formula & symmetry & theory & result & experimental value \\
\hline
vanadium nitride V$_{3}$N$_{2}$ & R$\bar{3}$m, rhombohedral & DFT-r2SCAN & density 6.09 g/cm³; energy above competing phases 115 meV/atom; cohesive energy 5.80 eV/atom; states at Fermi level 0.53 per eV per atom & - \\
Nb2AuC & P63/mmc & DFT-r2SCAN & density 10.94 g/cm³; energy above competing phases -2 meV/atom; cohesive energy 6.45 eV/atom; states at Fermi level 0.51 per eV per atom & - \\
intermetallic WOsBe & Ima2, orthorhombic & DFT-r2SCAN & density 17.26 g/cm³; energy above competing phases -47 meV/atom; cohesive energy 6.87 eV/atom; states at Fermi level 0.58 per eV per atom & - \\
HgIn$_{2}$Se$_{4}$ (mercury indium selenide) & I$\bar{4}$, tetragonal & DFT-r2SCAN & density 6.02 g/cm³; energy above competing phases -28 meV/atom; cohesive energy 2.79 eV/atom & density 6.3 g/cm³ (defect chalcopyrite) \\
HoMo6Se8 & R-3 & r2SCAN+rVV10 & density 7.55 g/cm³; energy above competing phases 16 meV/atom; states at Fermi level 0.47 per eV per atom & - \\
rubidium sodium titanium oxide RbNaTiO$_{3}$ & C2/c, monoclinic & DFT-r2SCAN & density 3.80 g/cm³; energy above competing phases -23 meV/atom; cohesive energy 5.17 eV/atom & - \\
lithium niobate-type magnesium titanate & - & DFT-r2SCAN & density 3.92 g/cm³; energy above competing phases 21 meV/atom; cohesive energy 6.20 eV/atom & MgTiO3 (R-3): density 3.91 g/cm³ (298 K) \\
α-sodium antimony disulfide & - & rev-vdW-DF2 & density 3.65 g/cm³; energy above competing phases -59 meV/atom & NaSbS2 (β, NaCl type, high-temperature modification, Fm-3m): density 3.54 g/cm³ (directly measured, not X-ray density) \\
thorium nickel phosphide ThNi$_{2}$P$_{2}$ & P4/nmm, tetragonal & DFT-r2SCAN & density 9.04 g/cm³; energy above competing phases 44 meV/atom; cohesive energy 5.48 eV/atom; states at Fermi level 0.43 per eV per atom & - \\
intermetallic NiPtCuAl & Pmmm, orthorhombic & DFT-r2SCAN & density 11.38 g/cm³; cohesive energy 5.03 eV/atom; states at Fermi level 0.26 per eV per atom & - \\
strontium gold gallium silicide Sr$_{2}$Au$_{2}$GaSi & P$\bar{6}$m2, hexagonal & DFT-r2SCAN & density 7.42 g/cm³; cohesive energy 3.69 eV/atom; states at Fermi level 0.472 per eV per atom & - \\
TiTaSe4 & P2/m & r2SCAN+D4 & density 6.71 g/cm³; energy above competing phases 3 meV/atom; states at Fermi level 0.38 per eV per atom & - \\